Simulation summary

The complex formed by Hf-site Mg and O-site N in monoclinic HfO2 (ground-state structure at each charge state q) was studied in r2SCAN (remark: the supercell may bias an open shell's anisotropy; not checked against measurements), where its lowest principal value of the elastic dipole (positive if it expands the crystal) (charge +2, Fermi level at the valence band top) equals 2.0 eV, its middle principal value of the elastic dipole (positive if it expands the crystal) (charge +2, Fermi level at the valence band top) equals 8.7 eV and its highest principal value of the elastic dipole (positive if it expands the crystal) (charge +2, Fermi level at the valence band top) equals 10.3 eV.
Cl on C's site in 4H-SiC [P63mc] (in its lowest form at each charge) was studied in r2SCAN (remark: not checked against measurements), where its lowest principal value of the elastic dipole (positive if it expands the crystal) (charge +2, Fermi level at the valence band top) equals 9.2 eV, its middle principal value of the elastic dipole (positive if it expands the crystal) (charge +2, Fermi level at the valence band top) equals 18.7 eV and its highest principal value of the elastic dipole (positive if it expands the crystal) (charge +2, Fermi level at the valence band top) equals 20.9 eV.
Within DD-r²SCAN, Zr-site Bi in monoclinic ZrO2 (ground-state structure at each charge state q) (remark: not checked against measurements) is found to have a lowest principal value of the elastic dipole (positive if it expands the crystal) (charge -1, Fermi level at the valence band top) of 11.0 eV, a middle principal value of the elastic dipole (positive if it expands the crystal) (charge -1, Fermi level at the valence band top) of 15.5 eV and a highest principal value of the elastic dipole (positive if it expands the crystal) (charge -1, Fermi level at the valence band top) of 18.7 eV.
An As interstitial in β-Si3N4 (most stable configuration on the diffusion path) was studied in r2SCAN (remark: not checked against measurements), where its lowest principal value of the elastic dipole (positive if it expands the crystal) (charge -1, Fermi level at the valence band top) equals 8.1 eV, its middle principal value of the elastic dipole (positive if it expands the crystal) (charge -1, Fermi level at the valence band top) equals 9.2 eV and its highest principal value of the elastic dipole (positive if it expands the crystal) (charge -1, Fermi level at the valence band top) equals 11.9 eV.
A Rh interstitial in wurtzite GaN (ground-state structure at each charge state q) was studied in r2SCAN (remark: not checked against measurements), where its lowest principal value of the elastic dipole (positive if it expands the crystal) (charge -1, Fermi level at the valence band top) equals 22.5 eV, its middle principal value of the elastic dipole (positive if it expands the crystal) (charge -1, Fermi level at the valence band top) equals 25.5 eV and its highest principal value of the elastic dipole (positive if it expands the crystal) (charge -1, Fermi level at the valence band top) equals 33.2 eV.
A Ni interstitial in α-Al2O3 [R-3c] (ground-state structure at each charge state q) was studied in HSE06 (remark: the supercell may bias an open shell's anisotropy; not checked against measurements), where its lowest principal value of the elastic dipole (positive if it expands the crystal) (charge +2, Fermi level at the valence band top) equals 7.6 eV, its middle principal value of the elastic dipole (positive if it expands the crystal) (charge +2, Fermi level at the valence band top) equals 7.6 eV and its highest principal value of the elastic dipole (positive if it expands the crystal) (charge +2, Fermi level at the valence band top) equals 37.3 eV.
Within HSE06, interstitial Al in alpha-quartz SiO2 [P3221] (in the lowest form on its migration path) (remark: a rival form or path lies close; not checked against measurements) is found to have a lowest principal value of the elastic dipole (positive if it expands the crystal) (charge +3, Fermi level at the valence band top) of -3.4 eV, a middle principal value of the elastic dipole (positive if it expands the crystal) (charge +3, Fermi level at the valence band top) of -0.9 eV and a highest principal value of the elastic dipole (positive if it expands the crystal) (charge +3, Fermi level at the valence band top) of -0.1 eV.
Within HSE06, a vacancy on the Al sublattice in wurtzite AlN [P63mc] (ground-state structure at each charge state q) (remark: not checked against measurements) is found to have a lowest principal value of the elastic dipole (positive if it expands the crystal) (charge -3, Fermi level at the valence band top) of -12.7 eV, a middle principal value of the elastic dipole (positive if it expands the crystal) (charge -3, Fermi level at the valence band top) of 22.8 eV and a highest principal value of the elastic dipole (positive if it expands the crystal) (charge -3, Fermi level at the valence band top) of 22.8 eV.
Within DD-r²SCAN, Ge on Ga's site next to a vacancy of O in beta-Ga2O3 [C2/m] (in its lowest form at each charge) (remark: not checked against measurements) is found to have a lowest principal value of the elastic dipole (positive if it expands the crystal) (charge +1, Fermi level at the valence band top) of -12.0 eV, a middle principal value of the elastic dipole (positive if it expands the crystal) (charge +1, Fermi level at the valence band top) of -3.4 eV and a highest principal value of the elastic dipole (positive if it expands the crystal) (charge +1, Fermi level at the valence band top) of 1.5 eV.